## amorphous Ba0.5La0.5O0.76N0.33 on GaSb
r2SCAN results
remark: a learned potential made the glass; this method failed its lab check
gate insulator density ρ_ins: 5.243 g/cm³